Simulation summary

## SiGe (P-4m2), neutral point defect Va_Si (site 1 of 2), 64 atoms per supercell
DFT (r2SCAN) results
mean outward shift of the defect site's first shell of neighbours: -0.213 Å
largest shift of a host atom: 0.296 Å

## Sc4As3Se (Cmmm), neutral point defect Va_As (site 2 of 2), 32 atoms per supercell
DFT (r2SCAN) results
mean outward shift of the defect site's first shell of neighbours: 0.078 Å
largest shift of a host atom: 0.085 Å

## CsTcCl6 (R-3m), neutral point defect Va_Tc, 32 atoms per supercell
DFT (r2SCAN) results
mean outward shift of the defect site's first shell of neighbours: 0.037 Å
largest shift of a host atom: 0.372 Å

## In2Al2N3P (Pm), neutral point defect In_P, 32 atoms per supercell
DFT (r2SCAN) results
mean outward shift of the defect site's first shell of neighbours: -0.030 Å
largest shift of a host atom: 1.111 Å

## OsSbTe (P21/c), neutral point defect Va_Os, 36 atoms per supercell
DFT (r2SCAN) results
mean outward shift of the defect site's first shell of neighbours: 0.004 Å
largest shift of a host atom: 0.157 Å

## Fe3Si (P4/mmm), neutral Fe vacancy (next to 4 Fe and 4 Si), 32-atom cell
DFT (PBEsol) results
mean outward shift of the defect site's first shell of neighbours: -0.076 Å
largest shift of a host atom: 0.098 Å

## Sc8Si3Te4Se (R-3m), neutral point defect Va_Te (site 1 of 2), 32 atoms per supercell
DFT (r2SCAN) results
mean outward shift of the defect site's first shell of neighbours: -0.044 Å
largest shift of a host atom: 0.059 Å

## Hf5Zr3N2 (C2/c), neutral point defect Va_Zr (13-fold site), 40 atoms per supercell
DFT (r2SCAN) results
mean outward shift of the defect site's first shell of neighbours: 0.095 Å
largest shift of a host atom: 0.110 Å

## SrMg2ScAu4 (R-3m), neutral point defect Va_Mg, 32 atoms per supercell
DFT (r2SCAN) results
mean outward shift of the defect site's first shell of neighbours: 0.050 Å
largest shift of a host atom: 0.449 Å

## Hf4NbC2N3 (Cm), neutral point defect Va_Hf (site 2 of 4), 30 atoms per supercell
DFT (r2SCAN) results
mean outward shift of the defect site's first shell of neighbours: 0.115 Å
largest shift of a host atom: 0.156 Å

## Ag9Zn2Ga (P4/mmm), neutral Zn-on-Ag antisite (site 4 of 4), 24-atom cell
DFT (r2SCAN) results
mean outward shift of the defect site's first shell of neighbours: -0.025 Å
largest shift of a host atom: 0.099 Å

## SrRuCoAs2 (I-4m2), neutral point defect Va_Sr, 25 atoms per supercell
DFT (r2SCAN) results
mean outward shift of the defect site's first shell of neighbours: 0.009 Å
largest shift of a host atom: 0.140 Å